Computed values

HfO<sub>2</sub>(001) (monoclinic, clean surface), Cl atom (bonded to Zr, and to Hf of the surface; one of 2 alike) of intact adsorbed ZrCl4, surface coverage 0.95 nm⁻² by HSE06 ΔSCF on r2SCAN+rVV10 geometries (remark: its lab check passed, but had no case like this; the surface is metastable, as it has a lower form; partly dissociated, with a bond stretched by over 18%; a bond of the surface opens) → Cl 2p3/2 core ionization energy (relative to the vacuum level of the surface with no adsorbate, calibrated using one experimental peak) 204.16 eV